First-principles data

Within r²SCAN, Cu₂SnS₂Cl₂ [R3̄m] is found to have a modulus of rigidity (G) of 13 GPa and a Young modulus of 34 GPa.

CuTcO4 [Cmcm] was studied in r2SCAN+U, where its modulus of rigidity (G) equals 18 GPa and its Young modulus equals 47 GPa.

Within a model fitted to full electron-phonon transport (PBEsol, on bands fitted to HSE06's, with spin-orbit coupling), WSe2 [P63/mmc] is found to have an optimal orientation-averaged p-type S²σ from a model fitted to full e-ph matrix elements of 40 μW/(cm K²).

Cu₁₁CoIn₄S₁₆ [P4̄m2] was studied in r2SCAN+rVV10 (remark: the magnetic order is undecided), where its magnetic moment equals 0.07 μB/atom.

Zn2Sn3O8 [C2/m] was studied in Boltzmann equation in r2SCAN, where its off-diagonal share of the lattice thermal conductivity at 300 K from r2SCAN Boltzmann transport equals 1.33 %, its κ_ph anisotropy ratio (max/min, 300 K, r2SCAN-BTE) equals 2.34, its r2SCAN BTE phonon thermal conductivity κ_ph in the direction of poorest heat conduction at 300 K equals 10.28 W/(m K), its average phonon linewidth-to-frequency ratio at 300 K from the Boltzmann transport equation with r2SCAN equals 1.22 % and its orientation-averaged phonon thermal conductivity at 300 K from r²SCAN Boltzmann transport calculations equals 18.62 W/(m K).

AgCdGaTe₃ [Cm] was studied in HSE06, where its theoretical band-gap energy equals 0.75 eV.

Within r2SCAN, from the optical spectrum, Cu₁₂ZnAl₂GeS₁₆ [I4̄2m] is found to have a free-carrier plasma frequency ω_p of 2.92 eV.

Within r²SCAN, Gd₂Mn₂Ni₅Cu₃ [P2/m] is found to have a ΔE_f of -0.26 eV atom⁻¹.

K3NaMg2Si2O8 [Pca21] was studied in r2SCAN+rVV10, where its modulus of rigidity (G) equals 37 GPa and its Young modulus equals 93 GPa.

SrGeSF [R3̄m] was studied in r2SCAN+rVV10, where its magnetic moment equals 0.00 μB/atom.

ordered PtHg₀.₂₅Zn₀.₇₅ [P4/mmm] was studied in phonons alone in r2SCAN, at 300 K, where its electronic mean free path ℓ at T = 300 K calculated with r²SCAN equals 29.6 nm.

FeCoP₂ [P2₁/m] was studied in r²SCAN, where its modulus of rigidity (G) equals 143 GPa and its Young modulus equals 350 GPa.

Within HSE06, Mg₆NiO₈ [Fm3̄m] is found to have a theoretical band-gap energy of 3.31 eV.

Co₃Mn₁₀N₁₃ [C2/m] was studied in r²SCAN, where its ρ equals 6.57 g/cc, its energy above the convex hull of competing phases equals 48 meV atom⁻¹, its cohesive energy equals 4.59 eV atom⁻¹ and its electronic DOS g(E_F) equals 0.23 per eV per atom.

LiMgTi₂TaC₂O₃ [R3m] (spin-orbit: if heavy) was studied in the Boltzmann equation for a metal (r2SCAN, scaled by Ziman's formula, with PBEsol's spin-orbit correction), where its phonon contribution to the resistivity at 77 K from Ziman's formula with the r2SCAN functional and any spin-orbit coupling (SOC) correction equals 3.44 uOhm cm.

Within r²SCAN, KSr₃Ta₄O₁₂ [P6̄m2] is found to have a ρ of 7.29 g/cc, an energy above the convex hull of competing phases of 179 meV atom⁻¹, a cohesive energy of 6.57 eV atom⁻¹ and an electronic DOS g(E_F) of 0.07 per eV per atom.

Within r²SCAN, NiAlSi [F4̄3m] (elements: Al and Si) is found to have a minimum Al/Si site-exchange energy of 0.37 eV.

Within r2SCAN+rVV10, LiZnTiWO6 [P-1] is found to have an incompressibility of 145 GPa.

ordered ScPd₂Sn₀.₅Ge₀.₅ [P4/mmm] was studied in r2SCAN, harmonic, where its lowest zone-centre optical mode frequency calculated with r2SCAN (negative if imaginary) equals 54 cm⁻¹, its highest optical phonon frequency at the Gamma point calculated with r2SCAN without LO/TO splitting equals 245 cm⁻¹, its r2SCAN frequency of the softest cell-doubling mode (imaginary shown as negative) equals 32 cm⁻¹, its r²SCAN minimum phonon frequency (negative if imaginary, otherwise set to 0) equals 0 cm⁻¹, its maximum phonon frequency (r2SCAN) equals 246 cm⁻¹ and its average phonon frequency (r2SCAN) equals 125 cm⁻¹.

Within r2SCAN+rVV10, Ag₃Au₃Ge₁₀P₁₂ [R3m] is found to have a ρ of 6.14 g/cc, an energy above the convex hull of competing phases of 25 meV atom⁻¹ and a cohesive energy of 3.78 eV atom⁻¹.

Within r2SCAN+rVV10, PdPS [Pbcn] is found to have a ρ of 5.18 g/cc, an energy above the convex hull of competing phases of -60 meV atom⁻¹ and a cohesive energy of 4.20 eV atom⁻¹. In experiments on it, the density is 5.23 g/cm³ (single crystal, from lattice constants, X-ray diffraction).

Within r²SCAN, the (010) facet of Zn₂SiS₂ [Pmn2₁] is found to have a surface energy σ of 0.46 J m⁻².

GaAl3Te6 [P1] was studied in r2SCAN+rVV10 with independent particles and HSE06's gap, at long wavelengths, where its long-wavelength birefringence in the independent-particle approximation equals 0.090 and its index of refraction n(λ → ∞) at the independent-particle level equals 2.77.

Within r²SCAN, ordered Mg₀.₂₅Zn₀.₇₅O [P4̄3m] is found to have an average volume per atom of 11.8 Å^3/atom.